Simulation summary

Within r²SCAN+rVV10, CaSbTe2F (P4/nmm) is found to have an EFG V$_{zz}$ (Sb) of -3.48 ×10²¹ V/m² and a quadrupole asymmetry parameter for antimony of 0.00.